At the HSE level, interstitial O near the interface of SiO2 on the polar faces of 4H-SiC (0.6 Å into the amorphous SiO2 from interface 2, the C face, (000-1), of 4H-SiC against SiO2, bonded to 1 C + 2 Si at charge +2, bonded to 2 Si at charge -2) (remark: one site in one model; a metastable level; this method missed its lab check) shows a transition level above valence band of 4H-SiC (0/-1) of 3.13 eV, a transition level below conduction band of 4H-SiC (0/-1) of 0.01 eV, a transition level above valence band of amorphous SiO2 (0/-1) of 5.45 eV, a transition level below conduction band of amorphous SiO2 (0/-1) of 2.02 eV, a transition level above valence band of 4H-SiC (-1/-2) of 2.71 eV and a transition level below conduction band of 4H-SiC (-1/-2) of 0.43 eV.